DFT results

fluorine-passivated Si(100)-2×1 surface with one fluorine atom on each dimer atom, etch step Cl2(g) → Cl (on a further Si and a further Si) + Cl (on the site's own Si), with the surface's Si-Si parted (the first reaction of Cl2 near the Si-Si back bond of (*Si)2SiF2; once the site has reacted with 1 F2), lateral cell size: 1.18 nm² by r2SCAN+rVV10 => scissile Cl–Cl bond length in the transition-state geometry 2.17 Å